Computed values

compound & space group & case & theory & remark & result \\
\hline
rutile SnO$_2$ & - & complex formed by substitutional N on the O site and substitutional Al on the Sn site, charge +4, C1 symmetry, atom: the defect's Al, with 4 O as neighbours & DFT-r2SCAN & the defect has a further local mode, which wasn't calculated & maximum eigenvalue of the atom's 3×3 on-site Hessian block (all other atoms frozen) 35.8 eV/Å²; middle eigenvalue of the on-site force-constant matrix with all other atoms held fixed 28.7 eV/Å²; on-site force constant along the softest direction (all other atoms fixed) 14.5 eV/Å² \\
amorphous 1:2:1 indium-gallium-zinc oxide & - & O atom (bonded to 2 Ga and 1 Zn; 3.30 Å from the defect) at an O vacancy (charge +2; the missing O was bonded to 1 In, 1 Ga and 1 Zn; nearest metals Zn at 2.4 Å, Ga at 2.8 Å, In at 2.9 Å, Ga at 3.1 Å and Ga at 3.2 Å) & HSE06 on r2SCAN geometries & such values missed their lab check; a learned potential made the glass & ¹⁷O QCC (C_Q) 4.56 MHz \\
gas-phase reaction Ni(tmeda)Cl$_2$ + Cl → Ni(CH$_3$N(CH$_3$)CH$_2$CHN(CH$_3$)CH$_3$)Cl$_2$ + HCl & - & tmeda: tetramethylethylenediamine & ωB97X-D3(BJ) & spin-contaminated & entropy of activation at 298 K with respect to the free reactants (doublet channel, 1 bar standard state) -119.4 J/(mol K); ZPE contribution to ΔH‡ relative to the separated reactants on the doublet surface -18.2 kJ/mol \\
amorphous InGaZnO4 of low density (4.75 g/cm³) & - & O atom (bonded to 2 Ga and 1 Zn; 2.80 Å from the defect) at an O vacancy holding two H (charge 0; as two H on metals; the missing O was bonded to 1 In and 3 Zn; nearest metals Zn at 1.8 Å, In at 1.9 Å, Zn at 2.0 Å, Zn at 3.2 Å and Zn at 3.2 Å) & DFT-r2SCAN & not checked against measurements; a learned potential made the glass; includes a lasting rearrangement of the glass; with the core hole its sign may differ & initial-state O 1s core-level binding energy shift relative to the O average in the defect-free film 0.26 eV; ΔE$_B$(O 1s, initial state) with respect to the same site in the defect-free cell 0.31 eV \\
reaction [La(C$_2$H$_4$NO$_2$)(H$_2$O)$_8$]²⁺ + C$_2$H$_4$NO$_2$⁻ ⇌ [La(C$_2$H$_4$NO$_2$)$_2$(H$_2$O)$_5$]⁺ + 3 H$_2$O in aqueous solution & - & ligand, in any protonation state: glycinate & ωB97M-V/C-PCM//B3LYP-D4 with no outer waters & the same calculation in ωB97M-V/SMD missed its lab check & log10 K$_{assoc}$ at T = 25 °C 14.8 \\
the gas-phase abstraction Rh(MeCp)(chd) + Br → Rh(cyclo[C(CH2)CHCHCHCH])(chd) + HBr & - & chd: 1,3-cyclohexadiene & PBE0-D3(BJ)//ωB97X-D3(BJ) & the same calculation in ωB97M-V missed its lab check on activation energies; the saddle lies below the separated products & activation enthalpy ΔH‡ at 298 K for the doublet pathway from isolated reactants -27.9 kJ/mol \\
CH$_4$/Si(111):OH, with each top-layer Si bonded to a single OH & - & adsorbed as the whole molecule, 0.87 per square nanometre & r2SCAN+rVV10 & an idealized termination & net Bader charge of the adsorbate 0.01 e; vacuum level shift upon adsorption -0.03 eV \\
polar orthorhombic HfO$_2$ & Pca2$_1$, #29 & complex formed by substitutional Sr on the Hf site and substitutional N on the O site, charge +1, at a 3-fold site of O, C1 symmetry, local vibrational mode: the only one & DFT-r2SCAN & the structure may be metastable in r2SCAN & proportion of the vibrational mode's kinetic energy localised on the nitrogen of the defect 0.66; normalized kinetic energy distribution (KED) weight in the mode for a neighboring O atom 1.47 Å away from the defect's N 0.20; normalized kinetic energy distribution (KED) weight in the mode for a neighboring O atom 1.48 Å away from the defect's N 0.13 \\
clean GaP(110) & - & reaction Te (adatom) + P (top layer) → Te (top layer) + P (adatom) (incorporation of an adatom), 1.25 nm² cell & rev-vdW-DF2//r2SCAN+rVV10 & not checked against measurements & incorporation energy (negative = favorable) 0.22 eV \\
uncoated AlN(10$\bar{1}$0) substrate & - & ordered monolayer of the phosphonic acid C4H11O3P (R-PO(OH)2 → RPO3H* + H*, R = butyl, H* on a surface anion), 4.32 molecules/nm², 2 per cell & rev-vdW-DF2 & not checked against measurements; protons moved, so the layer isn't quite the equation's product; the molecules pull a cation off the surface, and may etch it & energy of reaction per attached molecule starting from the unfunctionalised substrate and the gas (negative if downhill) -5.85 eV; areal reaction energy ΔE/A (uncoated surface and gas as reference, ΔE < 0 favorable) -25.3 eV/nm² \\
clean GaSb(110) & - & reaction AsH3(g) → AsH2* + H* (dissociative adsorption; AsH2 goes to the Ga atom and H to the Sb atom) at two bonded surface atoms (bare Ga and bare Sb), 1.58 nm² cell & ωB97M-V//r2SCAN+rVV10 & r2SCAN+rVV10 missed its lab check on barriers & activation energy with respect to the adsorbed reactant 1.38 eV; energy of the transition state above the separated reactants 0.72 eV; activation energy of the reverse reaction 0.97 eV \\
reaction of ReCl$_5$ with SiH$_2$Cl$_2$ to form Re(SiHCl$_2$)Cl$_4$ and HCl in the gas phase & - & - & ωB97X-D3(BJ) & - & reacting Re-Cl bond length in reactant 1 2.29 angstrom; Mayer bond index for the Re-Cl bond that reacts in the first reactant 1.04; first reactant's Hirshfeld charge on rhenium 0.46 e; d(H–Si) of the reacting bond in the second reactant 1.47 angstrom; Mayer bond order of the reacting H-Si bond in the second reactant 0.94 \\
outward diffusion of C at the W(100) surface & - & 1.2 C atoms/nm², from its most stable site up to 2.15 Å deep to that on the surface & rev-vdW-DF2 + harmonic transition-state theory & this method missed its lab check & lg(k/s⁻¹) at 200 °C 6.4; lg(k/s⁻¹) at 300 °C 7.6; lg(k/s⁻¹) at 400 °C 8.5 \\
wurtzite ZnO, clean (10$\bar{1}$0) surface & - & ordered monolayer of the carboxylic acid C3H6O2 (R-COOH → RCOO* + H*, R = ethyl, H* on a surface anion), 2.98 molecules/nm², 1 per cell & BEEF-vdW on rev-vdW-DF2 geometries & not checked against measurements & energy of reaction per attached molecule starting from the unfunctionalised substrate and the gas (negative if downhill) -2.26 eV \\
W diffusion along the Σ9 (221)[1$\bar{1}$0] STGB in fcc Ir & - & - & DFT-PBEsol & the same calculation in r2SCAN missed its lab check & vacancy-mediated migration barrier of substitutional W on Ir sites along [1$\bar{1}$0], as an W–vacancy pair 2.00 eV; vacancy-mediated migration barrier of substitutional W on Ir sites along [11$\bar{4}$], as an W–vacancy pair 2.18 eV; E$_m$(W_i) along [1$\bar{1}$0], interstitial or interstitialcy 1.69 eV; E$_m$(W_i) along [11$\bar{4}$], interstitial or interstitialcy 2.23 eV \\
amorphous Ga-Zn-O with Ga:Zn = 1:5 & - & H atom (of a hydroxyl; nearest O at 0.966 and 2.21 Å; its O has Zn at 1.99 Å (which has 4 O), Zn at 1.99 Å (4 O), Zn at 2.03 Å (4 O)) at an O vacancy holding two H (charge +2; as one H on metal and a hydroxyl; the missing O was bonded to 2 Ga and 1 Zn; nearest metals Ga at 1.7 Å, Zn at 2.0 Å, Ga at 2.9 Å, Zn at 3.0 Å and Ga at 3.3 Å) & DFT-r2SCAN & such values missed their lab check, which had only other elements; a learned potential made the glass & electric quadrupole coupling constant C_Q of the ²H nucleus 0.299 MHz; asymmetry η$_Q$ of the quadrupole coupling tensor 0.01 \\
In$_2$O$_3$ in the amorphous phase & - & O atom (bonded to 4 In at 2.18 to 2.28 Å) (the lower in coupling of 2 such), pristine, quenched model 5 & r2SCAN with semicore states & such values missed their lab check; a learned potential made the glass; the sign means little, as η is near 1 & ¹⁷O QCC (C_Q) -2.27 MHz \\
aqueous oxidation of the Si-Ge bond of Si(OH)2-Ge on an edge of a ten-atom cage cut from silicon and capped with H, as on a (100) face, with Si elsewhere (a cluster model of SiGe) by H2O2 & - & with 3 extra water molecules treated explicitly, 1 mol L⁻¹ etchant, oxidation via a multistep mechanism & ωB97M-V/C-PCM//B3LYP-D4 & this method missed its lab check; the change with temperature is unreliable; ωB97M-V's barriers for Ge and SiGe are far above those from measured etch rates & log10 k (Eyring, per bond, k in s⁻¹, 80 °C, 1 M etchant) -1.1 \\
wurtzite GaN & P6$_3$mc, #186 & complex formed by substitutional Sn on the Ga site and substitutional Mn on the Ga site, charge 0, spin 5/2, about C1 symmetry, nucleus: Ga with 4 N at 1.90 to 1.96 Å, 3.14 Å from the atom with the most spin & r2SCAN on HSE06 geometries & the isotropic part lacks core polarization; in a test radical the isotropic part was over 25% off the all-electron value & isotropic hyperfine parameter a(⁶⁹Ga) 9.72 MHz; anisotropic part (A∥ − a$_{iso}$)/2 of the ⁶⁹Ga hyperfine interaction 0.56 MHz \\
MgO & Fm-3m & Na on Mg's site next to interstitial H, charge -1, spin 1/2, about C3v symmetry, nucleus: Mg with 1 H at 1.86 Å and 6 O at 2.09 to 2.19 Å, 1.86 Å from the atom with the most spin, mean of 3 alike & DD-PBE0 on HSE06 geometries & this charge is never the stable one; the isotropic part lacks core polarization & isotropic HFCC of magnesium-25 2.45 MHz; anisotropic ²⁵Mg hyperfine coupling constant b (A∥ = a + 2b) -0.85 MHz \\
ZrO$_2$ on Al$_2$O$_3$ (both amorphous) & - & O atom (bonded to 3 Zr at 2.08 to 2.18 Å; 2.6 Å from the defect's centre; 4.5 Å into the amorphous ZrO2 from the other interface) at an O vacancy (charge 0; 5.5 Å into the amorphous ZrO2 from the interface) in a stack & PBEsol ΔSCF on HSE06 geometries & atoms' shifts narrowly missed their lab check; one small model of the interface & O 1s core-level shift with respect to the mean binding energy in the interior of a-ZrO$_2$ without the defect -0.12 eV; O 1s binding energy shift due to initial-state effects, relative to the line averaged over the interior of the amorphous ZrO$_2$ before the defect is introduced 0.01 eV; final-state relaxation component of the oxygen 1s photoemission shift from the average line inside the amorphous ZrO$_2$ before the defect is introduced -0.13 eV \\
bilayer of SnSSe (Se-Sn-S from the bottom) on SnSSe (S-Sn-Se from the bottom) in AbC CaB stacking & - & stacking notation starts at the bottom, capitals mark anions & DFT (LDA) & not checked against measurements & total energy referenced to the AbC AbC stacking order 88.20 meV per unit cell; interlayer gap Δz between the interfacial atomic planes 3.686 angstrom \\
PtAl2 & Fm-3m & W on Pt's site & DFT-r2SCAN & not checked against measurements & dissolution energy of W with elemental bulk W and Pt as reference states 5.30 eV \\
the reaction Mo((CH3)3CNH)((CH3)3CN)N* → Mo((CH3)3CN)N* + (CH3)3CNH* on Mo/N-terminated β-Mo2N(001) & - & - & r2SCAN+rVV10//rev-vdW-DF2 & the same calculation in rev-vdW-DF2 missed its lab check & reaction barrier measured from the adsorbed reactant 1.06 eV \\
bare Cu(111) & - & Cl atom (in Cl3Mo; bonded to Mo, and to Cu of the surface; one of 2 alike) of the adsorbed product of the step MoCl4* → MoCl3* + Cl* (earlier: MoCl5 dissociates at its bond to Cl), coverage 1.14 per nm² & r2SCAN on r2SCAN+rVV10 geometries & the product may have lower forms & ground-state QTAIM charge of Cl -0.54 e; QTAIM charge of Cl in the presence of the core hole, including the hole's charge -0.03 e; extra electrons in the adsorbate's Bader volumes with the core hole relative to the ground state (overestimate of charge transfer) 0.74; range of initial-state Cl 2p3/2 core-level shifts among like atoms (max − min) 0.12 eV \\
gas-phase dissociative ionization e⁻ + Hf(SiCl3)(NMe2)3 → Hf(SiCl3)(NMe2)2⁺ (rearranged) + NMe2 + 2 e⁻ & - & - & B2GP-PLYP-D3(BJ)//ωB97X-D3(BJ) & not checked against measurements & thermochemical onset at 0 K 9.46 eV \\
4H-SiC & P63mc & Sc on Si's site next to vanadium (V, which isn't a vacancy) on Si's site, 4H polytype, charge -1, spin 1/2, on the quasi-cubic site of Si and the quasi-cubic site of Si, about C1 symmetry, nucleus: Si with 4 C at 1.87 to 1.90 Å, 3.05 Å from the atom with the most spin, mean of 2 alike & DD-PBE0 on HSE06 geometries & the isotropic part lacks core polarization & isotropic ²⁹Si hyperfine parameter A$_{iso}$ -32.0 MHz; axial spin-dipolar term b of the ²⁹Si A-tensor (A∥ = a$_{iso}$ + 2b) -1.58 MHz \\
interstitial H near the interface of Al2SiO5 on GaN(0001) & - & 2.8 Å into the amorphous Al2SiO5 from interface 2, the N face, (000-1), of GaN against Al2SiO5, bonded to 1 O at charge +1, bonded to 1 Al at charge -1 & HISS & one site in one model; one charge is only metastable; its depth differs with its charge; the same calculation in HSE06 missed its lab check & thermodynamic charge-state transition energy (+1/0) from the valence band top of GaN 6.04 eV \\
amorphous Ga2O3 & - & O atom (bonded to 3 Ga at 1.85 to 1.89 Å), defect-free, quenched sample 5 & LAK on r2SCAN geometries & such values missed their lab check; a learned potential made the glass & ¹⁷O QCC (C_Q) 5.16 MHz \\
complex of hydrogen with silicon-site nitrogen close to where HfO$_2$ meets (001)-oriented Si & - & 8.2 Å deep in Si, interface 2, bottom Si(001)/HfO$_2$ interface & DFT-r2SCAN & one site in one model; the passivant doesn't stay bonded at the defect; not checked against measurements & H binding energy for a Fermi level at the top of the Si valence band, measured from interstitial H lying 7.9 Å into the Si (positive means bound) 1.58 eV; binding energy relative to interstitial H at a depth of 7.9 Å in the Si (positive if bound) with the Fermi level at Si midgap 2.03 eV; E$_b$ (relative to H_i at 7.9 Å depth in Si, E$_F$ = E$_C$ of Si, positive if bound) 1.96 eV \\
encounter complex of Ru(CO)$_3$ and HBr en route to the oxidative-addition product RuHBr(CO)$_3$ in the gas phase & - & singlet state & PW6B95-D3(BJ)//ωB97X-D3(BJ) & not checked against measurements & enthalpy change from the free reactants at 298 K -71.5 kJ/mol \\
the reaction 2 Ni(iPr-amd)2(g) + 7 Al(CH3)3(g) → Ni2Al3(s) + 4 Al(iPr-amd)(CH3)2(g) + 13 CH3(g) & - & iPr-amd: N,N'-diisopropylacetamidinate & r2SCAN+rVV10//rev-vdW-DF2 & this method missed its lab check, putting depositions too far uphill & ΔE$_{elec}$ of reaction 9.00 eV; thermodynamic driving force as ΔG of reaction at 200 °C, each gas at 1 bar 3.15 eV; thermodynamic driving force as ΔG of reaction at 300 °C, each gas at 1 bar 2.14 eV; thermodynamic driving force as ΔG of reaction at 400 °C, each gas at 1 bar 1.15 eV \\